Simulation summary

At the DFT-PBEsol level, cubic Sc3LaN4 (P-43m, #215) (remark: without LO-TO splitting) shows a maximum zone-center phonon frequency (no LO-TO splitting) of 582 cm⁻¹.

At the DFT-PBEsol level, tetragonal Sn2BaS3 (I4/mmm, #139) shows an E_f of -1.0 eV per atom.

According to PET-OMat-S (machine-learned potential), Y5InN6 (P2/m) (+1.6% biaxial strain in the (010) plane) has a lowest zone-center optical phonon frequency (negative if imaginary) of 70.87 cm⁻¹.

At the r2SCAN+D3(BJ) level, tetragonal hydrogen (H) (I4/mmm, #139) (3 GPa) (remark: doubtful: two programs disagree under rVV10) shows a V/N of 7 A^3/atom.

At the DFT-r2SCAN level, orthorhombic Pb4CaS5 (Immm, #71) shows a theoretical E_gap of 1.1 eV.

At the HISS level, tetragonal Ru2YP2 (I4/mmm, #139) shows a theoretical E_gap of 0.0 eV.

According to vdW-DF, CsRb2Ir3S6 (Cm) (+2% biaxial strain in the (001) plane) has a theoretical lowest direct bandgap of 1.494 eV.

According to DFT-PBEsol, SrCa3O4 (Pm-3m) (+3% biaxial strain in the (001) plane) (remark: without LO-TO splitting) has a maximum zone-center phonon frequency (no LO-TO splitting) of 421 cm⁻¹.

According to rVV10, orthorhombic AgHSe (Aem2, #39) (+2% (100) biaxial strain) has a V/N of 21 A^3/atom.

At the DFT-PBEsol level, tetragonal Pd5InAs (P4/mmm, #123) (remark: without LO-TO splitting) shows a maximum zone-center phonon frequency (no LO-TO splitting) of 244 cm⁻¹.

At the MACE-MPA-0+D3(BJ) (machine-learned potential) level, SiGeS4 (I41/a) shows a bulk modulus B_0 of 23 GPa.

At the DFT-r2SCAN level, Al2O3 (Cmc21) (+3% biaxial strain in the (001) plane, other dimensions held) shows a ⟨d_NN⟩ of 1.746 angstrom, a shortest O–neighbor distance in the first coordination shell of 1.704 angstrom and a distance from O to its farthest first-shell neighbor of 1.834 angstrom.